r²SCAN predicts that monoclinic TaO5As (space group #9) has an energy of formation of -2.21 eV per atom. strained cells' stresses (r²SCAN) predicts that cubic Hf3N4 has a longitudinal modulus, as AMSET was given it of 372 GPa.